compound	case	theory	remark	infrared intensity (per cell, field normal to the surface) [km/mol]
amorphous SiO₂ with a surface OH density of 4.1 nm⁻²	band of the umbrella of CH3 bonded to C (mixed with the wag of CH2 bonded to C and N; 2 modes per cell) at the reacting site after the step O-H* + SiMe3(NEt2) → O-SiMe2(NEt2)* + CH4, 1.5 nm² cell	r2SCAN+rVV10	not checked against measurements; one small patch, and a learned potential made the glass; the product may have lower forms	7.4